Q: What does DFT (LDA) give for a 2D sheet of Ge3Sb6Se2STe9 (remark: doubtful: it includes the strain energy of another functional's geometry)?
A: The ΔE_mix vs. isostructural 2D GeSb2SeTe3 and 2D GeSb2STe3 is 2.611 meV per atom.